Calculated properties

formula & symmetry & case & functional & eQV_zz/h (⁶⁷Zn) [MHz] & spin density integrated over the atom's Voronoi cell [electrons] \\
\hline
wurtzite OZn & P6$_3$mc & pair made of a Mg substitutional on Zn and a Zn vacancy defect, charge 0, spin 1, about C1 symmetry, nucleus: Zn with 4 O at 1.93 to 2.01 Å, 3.97 Å from the atom with the most spin & r²SCAN on HSE06 geometries & 10.9 & 0.015 \\